Compound; System; Functional; Remark; Equilibrium charge state over the entire bandgap of amorphous In₂O₃ [e]
H_i near the a-HfO₂/a-In₂O₃ interface; host a-HfO₂, depth from interface 2: 0.5 Å, bonded neighbors: 1 O at q = +1, 2 In at q = -1; TASK; "one site in one model; shallow levels aren't counted; its depth differs with its charge"; 1